First-principles data

1. Pd₅MnMg₄ (P4/mmm), (110) surface plane, 4.3 Å film: DFT-PBEsol (remark: not the ground state) net magnetic moment μ 0.47 μB per atom
2. Co₄LaCaAs₄ (P4/mmm): vdW-DF2 net magnetic moment μ 0.26 μB per atom
3. PbFe (P6/mmm): DFT-PBEsol net magnetic moment μ 1.12 μB per atom
4. CuNiF₆ (R3̄), (112̄0) surface plane, 7.3 Å film: DFT-PBEsol (remark: doubtful) net magnetic moment μ 0.19 μB per atom
5. Ga₃Co₂Mn (P4/mmm): DFT-r2SCAN net magnetic moment μ 0.44 μB per atom
6. Ni₂Pd₁₃ (P1̄), (100) surface plane, 9.3 Å film: HISS net magnetic moment μ 0.51 μB per atom
7. Co₂W (Fd3̄m): r2SCAN+rVV10 net magnetic moment μ 1.31 μB per atom
8. CrTaHfN₃ (C2/m): DFT-PBEsol net magnetic moment μ 0.32 μB per atom
9. Y₃NdS₆ (P2₁/m), (100) surface plane, 10.3 Å film: PBEsol+SOC net magnetic moment μ 0.30 μB per atom
10. Hf2ZrCo3 (P4/mmm), (110) surface, 4.4 Å film: DFT-PBEsol net magnetic moment μ 0.00 μB per atom
11. Cu₅Ni (P3̄m1), (112̄0) surface plane, 7.5 Å film: DFT-PBEsol net magnetic moment μ 0.05 μB per atom
12. Sc5TiIn6 (Immm), (001) surface, 6.6 Å film: DFT-r2SCAN net magnetic moment μ 0.26 μB per atom
13. NbW3Co8 (P-4m2): DFT-PBEsol net magnetic moment μ 0.16 μB per atom
14. VZrHfSe₆ (R3): HSE12s net magnetic moment μ 0.19 μB per atom
15. Co₂YP₂ (P4/nmm), (100) surface plane, 3.9 Å film: PBEsol+SOC (remark: doubtful) net magnetic moment μ 0.15 μB per atom
16. MoIr2Co (I4/mmm), (100) surface, 3.8 Å film: r2SCAN+rVV10 net magnetic moment μ 0.58 μB per atom